Computed values

Compound  Case  Functional  Remark  Energy change on transferring O from this site to an interstitial site within the gate metal (negative if favorable) [eV]  Energy to transfer this site's O onto an already vacant N site of the electrode (negative if energetically favourable) [eV]
an O vacancy in a stack of amorphous SiO2 between TaN(001) electrodes with 4.0 more O per nm²  5.9 Å from the electrode's outer plane at interface 1, in the amorphous SiO2, at a site bonded to 2 Si, 8.0×10¹³ per cm²  LAK  one site in one model; in the electrode's N vacancy, the O ends in a void beside the site; not checked against measurements  3.51  3.83